Simulation summary

compound & system & theory & remark & activation barrier from the adsorbed reactant [eV] \\
\hline
ring opening of adsorbed cyclo[CH(O)CHCHCHCHCH] to CHCHCHCHCHCHO* on Rh(100) & - & rev-vdW-DF2 & this method missed its lab check & 0.92 \\
Ir(CH$_{2}$CHCH$_{2}$)$_{3}$(ads) → Ir(CH$_{2}$CHCH$_{2}$)$_{2}$(CH$_{2}$CHCH)(ads) + H(ads) on Ir(211) at a CH$_{2}$CHCH$_{2}$ precoverage of 2.2 nm⁻² & 1.82 nm² of surface per periodic cell & RPBE//rev-vdW-DF2 & the reactant is unbound in this method, so this means little & 0.25 \\